DFT results

r2SCAN+rVV10 gives Al-doped rutile TiO₂ with 2 Al replacing Ti and 1 O vacancy per 8 formula units ((110) epilayer, +2% biaxial strain, most stable atomic arrangement identified, sp. gr. Cm, ideal rutile crystal axes chosen so that a ≤ b) (remark: not checked against measurements; the cell is polar, so this may be a frozen ferroelectric's response; undoped rutile TiO2 comes out much too soft; includes local shifts around the defects) an ionic polarisation (point-charge model, formal valences) of 14.5 μC/cm².
DFT (PBEsol) gives rutile TiO₂ ((110) film clamped to the lattice of IrO2, space group Cmm2, the ideal rutile cell's axes a ≤ b) (remark: not checked against measurements; the cell is polar, so this may be a frozen ferroelectric's response; undoped rutile TiO2 comes out much too soft) an ionic polarisation (point-charge model, formal valences) of 46.2 μC/cm².
DFT (PBEsol) gives perovskite BaTiO3 (stress-free, space group R3m, pseudocubic axes a ≤ b ≤ c) (remark: not checked against measurements; the cell is polar, so this may be a frozen ferroelectric's response) an ionic polarisation (point-charge model, formal valences) of 22.7 μC/cm².
r2SCAN+rVV10 predicts that anatase TiO2 with 1 C for Ti in 8 formula units (stress-free, space group P1, the ideal anatase cell's axes a ≤ b) (remark: not checked against measurements; the cell is polar, so this may be a frozen ferroelectric's response; includes local shifts around the defects) has an ionic polarisation (point-charge model, formal valences) of 32.0 μC/cm².
DFT (PBEsol) gives the perovskite phase of SrTiO₃ ((111) film clamped to the lattice of SrNbO3, space group Cc, pseudocubic axes a ≤ b ≤ c) (remark: not checked against measurements; the cell is polar, so this may be a frozen ferroelectric's response; omits the quantum motion that keeps real SrTiO3 non-polar) an ionic polarisation (point-charge model, formal valences) of 28.2 μC/cm².
DFT (PBEsol) gives Al-doped rutile TiO₂ with 2 Al replacing Ti and 1 O vacancy per 16 formula units (min-energy config. found, (101) film, 50% of full strain to IrO₂ lattice, SG P1, ideal rutile axes) (remark: not checked against measurements; the rutile cell can't hold a distortion that may lower it; functionals give different space groups; for one orientation of the dopants; the cell is polar, so this may be a frozen ferroelectric's response; undoped rutile TiO2 comes out much too soft; includes local shifts around the defects) an ionic polarisation (point-charge model, formal valences) of 9.6 μC/cm².
r2SCAN+rVV10 gives perovskite CaTiO3 with 4 Hf for Ti in 8 formula units (one quasi-random cell, stress-free, space group P1, pseudocubic axes a ≤ b ≤ c) (remark: not checked against measurements; the cell is polar, so this may be a frozen ferroelectric's response; includes local shifts around the defects) an ionic polarisation (point-charge model, formal valences) of 7.4 μC/cm².
DFT-LDA predicts that perovskite BaTiO3 with 1 Ca for Ba in 8 formula units (stress-free, space group Cm, pseudocubic axes a ≤ b ≤ c) (remark: not checked against measurements; functionals give different space groups; the cell is polar, so this may be a frozen ferroelectric's response; includes local shifts around the defects) has an ionic polarisation (point-charge model, formal valences) of 20.5 μC/cm².
DFT-LDA predicts that (Al + F)-doped rutile TiO₂ (8-f.u. cell, 1 Ti replaced with Al, 1 O replaced with F) ((001) epilayer, +2% biaxial strain, most stable atomic arrangement identified, sp. gr. Cm, ideal rutile crystal axes chosen so that a ≤ b) (remark: not checked against measurements; the cell is polar, so this may be a frozen ferroelectric's response; undoped rutile TiO2 comes out much too soft; includes local shifts around the defects) has an ionic polarisation (point-charge model, formal valences) of 10.1 μC/cm².
r2SCAN+rVV10 gives rutile TiO₂ with 1 Ti replaced by Al and 1 interstitial lithium in a supercell of 8 formula units (minimum-energy configuration among those examined, no residual stress, sp. gr. P1, rutile parent-cell axes (a ≤ b)) (remark: not checked against measurements; the cell is polar, so this may be a frozen ferroelectric's response; undoped rutile TiO2 comes out much too soft; includes local shifts around the defects) an ionic polarisation (point-charge model, formal valences) of 6.1 μC/cm².
DFT-LDA gives the perovskite phase of CaTiO₃ ((001)-oriented film under +1% biaxial strain, space group P21, pseudocubic setting with a ≤ b) (remark: not checked against measurements; functionals disagree on how polar it is; the cell is polar, so this may be a frozen ferroelectric's response; its symmetry isn't settled) an ionic polarisation (point-charge model, formal valences) of 2.8 μC/cm².
DFT-LDA predicts that Al-doped rutile TiO₂ with 2 Al replacing Ti and 1 O vacancy per 16 formula units (lowest arrangement found, stress-free, space group Fmm2, the ideal rutile cell's axes a ≤ b) (remark: not checked against measurements; functionals disagree on whether it's polar; the cell is polar, so this may be a frozen ferroelectric's response; undoped rutile TiO2 comes out much too soft; includes local shifts around the defects) has an ionic polarisation (point-charge model, formal valences) of 7.9 μC/cm².
r2SCAN+rVV10 gives rutile TiO₂ ((110) film clamped to the lattice of RhO2, space group Cmm2, the ideal rutile cell's axes a ≤ b) (remark: not checked against measurements; the cell is polar, so this may be a frozen ferroelectric's response; undoped rutile TiO2 comes out much too soft) an ionic polarisation (point-charge model, formal valences) of 26.0 μC/cm².
DFT (PBEsol) predicts that rutile TiO₂ ((100) film strained 25% of the way to the lattice of RuO2, space group Pnn2, the ideal rutile cell's axes) (remark: not checked against measurements; functionals disagree on whether it's polar; the cell is polar, so this may be a frozen ferroelectric's response; undoped rutile TiO2 comes out much too soft) has an ionic polarisation (point-charge model, formal valences) of 13.8 μC/cm².
DFT (PBEsol) predicts that rutile TiO2 with 6 Zr for Ti in 8 formula units (one quasi-random cell, stress-free, space group Cm, the ideal rutile cell's axes a ≤ b) (remark: not checked against measurements; the cell is polar, so this may be a frozen ferroelectric's response; undoped rutile TiO2 comes out much too soft; includes local shifts around the defects) has an ionic polarisation (point-charge model, formal valences) of 8.6 μC/cm².
DFT-LDA gives rutile TiO2 with 1 Sn for Ti in 8 formula units ((110) film clamped to the lattice of RuO2, space group C2/m, the ideal rutile cell's axes a ≤ b) (remark: not checked against measurements; functionals disagree on whether it's polar; undoped rutile TiO2 comes out much too soft; includes local shifts around the defects) an ionic polarisation (point-charge model, formal valences) of 0.0 μC/cm².
DFT-LDA predicts that perovskite CaTiO3 with 1 Ca for Ti and 1 O vacancy in 8 formula units (lowest arrangement found, stress-free, space group P1, pseudocubic axes a ≤ b ≤ c) (remark: not checked against measurements; the cell is polar, so this may be a frozen ferroelectric's response; includes local shifts around the defects) has an ionic polarisation (point-charge model, formal valences) of 13.9 μC/cm².
DFT (PBEsol) gives the perovskite phase of PbTiO₃ ((001) film at +3% biaxial strain, space group Pmc21, pseudocubic axes a ≤ b) (remark: not checked against measurements; functionals give different space groups; the cell is polar, so this may be a frozen ferroelectric's response) an ionic polarisation (point-charge model, formal valences) of 57.6 μC/cm².
r2SCAN+rVV10 predicts that perovskite SrTiO₃:Sn (5 Sn_Ti per 8 f.u.) (SG P1, 1 SQS cell, unstressed, pc axes a ≤ b ≤ c) (remark: not checked against measurements; the cell is polar, so this may be a frozen ferroelectric's response; its symmetry isn't settled; omits the quantum motion that keeps real SrTiO3 non-polar; includes local shifts around the defects) has an ionic polarisation (point-charge model, formal valences) of 5.3 μC/cm².
DFT-LDA gives rutile TiO2 with 1 In for Ti and 1 V for Ti in 8 formula units (lowest arrangement found, stress-free, space group P1, the ideal rutile cell's axes a ≤ b) (remark: not checked against measurements; the cell is polar, so this may be a frozen ferroelectric's response; undoped rutile TiO2 comes out much too soft; includes local shifts around the defects) an ionic polarisation (point-charge model, formal valences) of 15.4 μC/cm².
DFT-LDA predicts that perovskite-phase SrTiO₃ with La occupying 1 of the Sr sites and Al occupying 1 of the Ti sites in 4 formula units (lowest arrangement found, (001) film clamped to the lattice of SrMoO3, space group P1, pseudocubic axes a ≤ b) (remark: not checked against measurements; for one orientation of the dopants; the cell is polar, so this may be a frozen ferroelectric's response; omits the quantum motion that keeps real SrTiO3 non-polar; includes local shifts around the defects) has an ionic polarisation (point-charge model, formal valences) of 9.1 μC/cm².
DFT (PBEsol) predicts that anatase TiO2 with 1 Al for Ti and 1 Cl for O in 16 formula units (lowest arrangement found, stress-free, space group P1, the ideal anatase cell's axes a ≤ b) (remark: not checked against measurements; the cell is polar, so this may be a frozen ferroelectric's response; includes local shifts around the defects) has an ionic polarisation (point-charge model, formal valences) of 4.4 μC/cm².
DFT (PBEsol) predicts that an anatase cell of 16 TiO₂ units in which zinc replaces 1 of the titanium atoms and 1 oxygen atom is missing (most favorable arrangement found, cell and ions relaxed, space group Pm, axes referred to ideal anatase, a ≤ b) (remark: not checked against measurements; the cell is polar, so this may be a frozen ferroelectric's response; includes local shifts around the defects) has an ionic polarisation (point-charge model, formal valences) of 2.9 μC/cm².
DFT (PBEsol) gives perovskite SrTiO3 with 1 Hf for Ti in 8 formula units (stress-free, space group R3, pseudocubic axes a ≤ b ≤ c) (remark: not checked against measurements; the cell is polar, so this may be a frozen ferroelectric's response; omits the quantum motion that keeps real SrTiO3 non-polar; includes local shifts around the defects) an ionic polarisation (point-charge model, formal valences) of 16.9 μC/cm².
DFT-LDA gives perovskite SrTiO3 with 3 Ba for Sr in 4 formula units (lowest arrangement found, (001) film at 0% biaxial strain, space group Pm, pseudocubic axes a ≤ b) (remark: not checked against measurements; for one orientation of the dopants; the cell is polar, so this may be a frozen ferroelectric's response; omits the quantum motion that keeps real SrTiO3 non-polar; includes local shifts around the defects) an ionic polarisation (point-charge model, formal valences) of 15.2 μC/cm².
DFT-LDA predicts that Zn-doped rutile TiO₂ with 1 Zn replacing Ti and 1 O vacancy per 8 formula units (most stable configuration found, cell and ions fully relaxed, Cm symmetry, ideal rutile axes (a ≤ b)) (remark: not checked against measurements; the cell is polar, so this may be a frozen ferroelectric's response; undoped rutile TiO2 comes out much too soft; includes local shifts around the defects) has an ionic polarisation (point-charge model, formal valences) of 16.7 μC/cm².
DFT-LDA predicts that rutile TiO₂ with 1 Ti replaced by B and 1 by Ta in a supercell of 8 formula units (minimum-energy configuration among those examined, no residual stress, sp. gr. P1, rutile parent-cell axes (a ≤ b)) (remark: not checked against measurements; the cell is polar, so this may be a frozen ferroelectric's response; undoped rutile TiO2 comes out much too soft; includes local shifts around the defects) has an ionic polarisation (point-charge model, formal valences) of 28.1 μC/cm².
DFT (PBEsol) predicts that rutile TiO2 with 2 In for Ti and 2 Sb for Ti in 8 formula units (lowest arrangement found, stress-free, space group Cm, the ideal rutile cell's axes a ≤ b) (remark: not checked against measurements; functionals disagree on whether it's polar; the cell is polar, so this may be a frozen ferroelectric's response; undoped rutile TiO2 comes out much too soft; includes local shifts around the defects) has an ionic polarisation (point-charge model, formal valences) of 8.7 μC/cm².
DFT (PBEsol) gives perovskite BaTiO₃:Sc,Ta (1 Sc_Ti + 1 Ta_Ti per 8 f.u.) (most stable configuration found, fully relaxed, monoclinic Cm, pseudocubic a ≤ b ≤ c) (remark: not checked against measurements; the cell is polar, so this may be a frozen ferroelectric's response; includes local shifts around the defects) an ionic polarisation (point-charge model, formal valences) of 18.7 μC/cm².
DFT-LDA predicts that perovskite SrTiO₃:Ba (3 Ba_Sr per 4 f.u.) (lowest arrangement found, (001) film clamped to the lattice of SrVO3, space group P4mm, pseudocubic axes a ≤ b) (remark: not checked against measurements; functionals give different forms of the perovskite cell; for one orientation of the dopants; the cell is polar, so this may be a frozen ferroelectric's response; omits the quantum motion that keeps real SrTiO3 non-polar; includes local shifts around the defects) has an ionic polarisation (point-charge model, formal valences) of 37.1 μC/cm².
DFT (PBEsol) gives perovskite-phase SrTiO₃ with Zn occupying 1 of the Ti sites and La occupying 2 of the Sr sites in 4 formula units (most stable configuration found, fully relaxed, P1 symmetry, pseudocubic a ≤ b ≤ c) (remark: not checked against measurements; the cell is polar, so this may be a frozen ferroelectric's response; omits the quantum motion that keeps real SrTiO3 non-polar; includes local shifts around the defects) an ionic polarisation (point-charge model, formal valences) of 14.0 μC/cm².
DFT-LDA predicts that the perovskite phase of CdTiO₃ (stress-free, space group Pna21, pseudocubic axes a ≤ b ≤ c) (remark: not checked against measurements; the cell is polar, so this may be a frozen ferroelectric's response) has an ionic polarisation (point-charge model, formal valences) of 11.6 μC/cm².